crystal & space group & method & remark & highest optical phonon frequency at Γ [cm-1] \\
\hline
Al$_{3}$CuP$_{2}$Se$_{2}$ & P$\bar{4}$m2 & PET-OMat-S+D3(BJ) (machine-learned potential) & without LO-TO splitting & 454 \\